Simulation summary

crystal  space group  case  theory  remark  result
U2O2Te  I4/mmm  -  GGA-PBEsol  -  largest spin moment on one atom 2.037 μB
triclinic CaGe₂O₅  P-1  W substituting for Ge (W_Ge) (site 2 of 3), 1 in 12  HSE06 hybrid DFT  doubtful: two programs disagree under PBEsol  largest spin moment on one atom 1.031 μB
monoclinic Ni₅O₈(100) surface  C2/m  4.5 Å film  r2SCAN+rVV10  not the ground state  largest spin moment on one atom 1.438 μB
monoclinic Ca₂CrNbO₆(010) surface  P2₁/c  8.2 Å film  r2SCAN+rVV10  not the ground state  largest spin moment on one atom 2.515 μB
Zr2MoB6  P6/mmm  Ti substituting for Zr, 1 in 12  GGA-PBEsol  doubtful  largest spin moment on one atom 0.289 μB
Ti2FeRh5B2  P4/mbm  neutral B vacancy, 40-atom cell  r2SCAN meta-GGA  -  largest spin moment on one atom 3.476 μB
trigonal NaTl₂CrCl₆(11-20) surface  P-3m1  6.9 Å film  HISS  -  largest spin moment on one atom 2.882 μB
rhombohedral Mg₂PbMnO₆  R3  -  AM05  -  largest spin moment on one atom 2.634 μB
monoclinic MgNiP₂O₇  C2  -  PBEsol+SOC  -  largest spin moment on one atom 1.621 μB; largest orbital moment on one atom, in size 0.173 μB
PdNiF6  R-3  (10-10) surface, 5.7 Å film  GGA-PBEsol  -  largest spin moment on one atom 1.667 μB
TiV2MoO10  P4  neutral O vacancy (next to 1 Mo and 1 V), 28-atom cell  DD-PBE0  doubtful: differences from other cells or methods may come from unequal k-meshes, smearings or other settings  largest spin moment on one atom 0.724 μB
monoclinic Hf₂VSnS₈  P2/m  -  HISS  -  largest spin moment on one atom 1.091 μB
trigonal InMnGaF₆(11-20) surface  P312  10.9 Å film  HSE06 hybrid DFT  -  largest spin moment on one atom 4.462 μB
monoclinic FeTeO₃F(001) surface  P2₁/c  12.3 Å film  r2SCAN meta-GGA  not the ground state  largest spin moment on one atom 3.959 μB
Cr₂PdTe₆  -  isolated sheet  optPBE-vdW  doubtful: the moment doesn't fit the electron count, so bands are partly filled on this k-mesh  largest spin moment on one atom 2.775 μB
hexagonal Ba₃CaRu₂O₉  P6₃/mmc  -  r2SCAN meta-GGA  not the ground state  largest spin moment on one atom 1.308 μB
MgCd5Te6  P2  neutral Mg interstitial, 24-atom cell  optB86b-vdW  -  largest spin moment on one atom 0.000 μB
orthorhombic BeSiN₂  -  Nb substituting for Si (Nb_Si), 1 in 8  GGA-PBEsol  doubtful: two programs disagree under PBEsol  largest spin moment on one atom 0.432 μB
monoclinic Cs₂Rb₂RhO₄  Cm  -  SCAN  -  largest spin moment on one atom 1.621 μB; median energy of the optical transitions 6.064 eV
orthorhombic Mg₃VO₄  Cmmm  -  r2SCAN+D3(BJ)  -  largest spin moment on one atom 2.312 μB
tetragonal ErCoIn₅  P4/mmm  Pd substituting for Co (Pd_Co), 1 in 4  GGA-PBEsol  -  largest spin moment on one atom 2.458 μB
Fr2MgH4  I4/mmm  neutral H interstitial, 35-atom cell  HSE06 hybrid DFT  doubtful: differences from other cells or methods may come from unequal k-meshes, smearings or other settings  largest spin moment on one atom 0.784 μB
rhombohedral Ba₃Cr₂S₆  R-3c  -  GGA-PBEsol  not the ground state  largest spin moment on one atom 2.791 μB
orthorhombic CuSiO₃  Pmma  -  r2SCAN+D3(BJ)  not the ground state  largest spin moment on one atom 0.722 μB
Rb2NiF5  P4/mmm  -  r2SCAN+rVV10  -  largest spin moment on one atom 0.912 μB
orthorhombic SrCrMn₂F₈(100) surface  Cmmm  7.0 Å film  GGA-PBEsol  not the ground state  largest spin moment on one atom 4.278 μB
TlSe-type In₀.₅Ga₀.₅Te  -  Ni substituting for Ga (Ni_Ga), 1 in 8  B3PW91  -  largest spin moment on one atom 0.949 μB
TbHO2  P21/m  (010) surface, 3.6 Å film  HSEsol  -  largest spin moment on one atom 5.879 μB
tavorite LiPVO₄F  -  Mo substituting for vanadium (Mo_V) (site 1 of 2), 25% Mo  r2SCAN meta-GGA  doubtful: differences from other cells or methods may come from unequal k-meshes, smearings or other settings  largest spin moment on one atom 1.943 μB
alpha-WO₃  P4/ncc  Ni substituting for W (Ni_W), 12.5% Ni  r2SCAN meta-GGA  doubtful: the cells may differ in a second way, such as a distortion that only some of them made, so their differences needn't come from the stated change  largest spin moment on one atom 0.887 μB
monoclinic SnH₂F₂  P2₁  Ga substituting for Sn (Ga_Sn), 1 in 6  DFT-LDA  doubtful: differences from other cells or methods may come from unequal k-meshes, smearings or other settings  largest spin moment on one atom 0.767 μB
monoclinic CdBiS₂Cl  C2/m  neutral Bi antisite on the Cd site (Bi_Cd) (next to 6 S), 30-atom cell  r2SCAN+D3(BJ)  -  largest spin moment on one atom 0.198 μB